First-principles data

compound, symmetry, functional, result
Fe2CuGa, I4/mmm, r2SCAN, Fe 3d projected DOS at the Fermi level (states/eV per Fe atom) 0.44; Cu 3d projected DOS at the Fermi level (states/eV per Cu atom) 0.087; Ga 4s projected DOS at the Fermi level (states/eV per Ga atom) 0.038; Ga 4p projected DOS at the Fermi level (states/eV per Ga atom) 0.23
Ga1 La2 Ni4 Sn3, No. 115, r2SCAN, La 5d projected DOS at the Fermi level (states/eV per La atom) 0.85; La 4f projected DOS at the Fermi level (states/eV per La atom) 0.084; Ni 3d projected DOS at the Fermi level (states/eV per Ni atom) 0.67; Ga 4s projected DOS at the Fermi level (states/eV per Ga atom) 0.034; Ga 4p projected DOS at the Fermi level (states/eV per Ga atom) 0.50; Sn 5s projected DOS at the Fermi level (states/eV per Sn atom) 0.032
Cr1 Pt9 Zr2, No. 123, r2SCAN, Zr 4d projected DOS at the Fermi level (states/eV per Zr atom) 0.20; Cr 3d projected DOS at the Fermi level (states/eV per Cr atom) 1.53; Pt 5d projected DOS at the Fermi level (states/eV per Pt atom) 0.60
Al2 Fe1 Mn1, No. 139, r2SCAN, Mn 3d projected DOS at the Fermi level (states/eV per Mn atom) 0.50; Fe 3d projected DOS at the Fermi level (states/eV per Fe atom) 0.74; Al 3p projected DOS at the Fermi level (states/eV per Al atom) 0.24
Pd8Zn2S, Immm, r2SCAN, Pd 4d projected DOS at the Fermi level (states/eV per Pd atom) 0.32; Zn 3d projected DOS at the Fermi level (states/eV per Zn atom) 0.007; S 3p projected DOS at the Fermi level (states/eV per S atom) 0.54
LaZn9Al2, I41/amd, r2SCAN, La 5d projected DOS at the Fermi level (states/eV per La atom) 0.41; La 4f projected DOS at the Fermi level (states/eV per La atom) 0.14; Zn 3d projected DOS at the Fermi level (states/eV per Zn atom) 0.007; Al 3p projected DOS at the Fermi level (states/eV per Al atom) 0.20
Nb5Ru4Si4, I4/m, r2SCAN, Nb 4d projected DOS at the Fermi level (states/eV per Nb atom) 0.57; Ru 4d projected DOS at the Fermi level (states/eV per Ru atom) 0.55; Si 3p projected DOS at the Fermi level (states/eV per Si atom) 0.091
Al5 Ba1 Pd1 Rh1, No. 44, r2SCAN, Ba 5d projected DOS at the Fermi level (states/eV per Ba atom) 0.40; Rh 4d projected DOS at the Fermi level (states/eV per Rh atom) 0.40; Pd 4d projected DOS at the Fermi level (states/eV per Pd atom) 0.14; Al 3p projected DOS at the Fermi level (states/eV per Al atom) 0.33
ordered ScPt2Ga0.5Al0.5, No. 123, r2SCAN, Sc 3d projected DOS at the Fermi level (states/eV per Sc atom) 0.42; Pt 5d projected DOS at the Fermi level (states/eV per Pt atom) 0.30; Ga 4s projected DOS at the Fermi level (states/eV per Ga atom) 0.093; Ga 4p projected DOS at the Fermi level (states/eV per Ga atom) 0.33; Al 3p projected DOS at the Fermi level (states/eV per Al atom) 0.32
Bi2 Zr1, No. 58, r2SCAN+rVV10, Zr 4d projected DOS at the Fermi level (states/eV per Zr atom) 0.32; Bi 6s projected DOS at the Fermi level (states/eV per Bi atom) 0.011; Bi 6p projected DOS at the Fermi level (states/eV per Bi atom) 0.14
Ta1 Zn6 Zr2, No. 191, r2SCAN, Zr 4d projected DOS at the Fermi level (states/eV per Zr atom) 1.74; Ta 5d projected DOS at the Fermi level (states/eV per Ta atom) 1.18; Zn 3d projected DOS at the Fermi level (states/eV per Zn atom) 0.024
B3 Nb1 Ti1, No. 63, r2SCAN, Ti 3d projected DOS at the Fermi level (states/eV per Ti atom) 0.28; Nb 4d projected DOS at the Fermi level (states/eV per Nb atom) 0.34; B 2p projected DOS at the Fermi level (states/eV per B atom) 0.037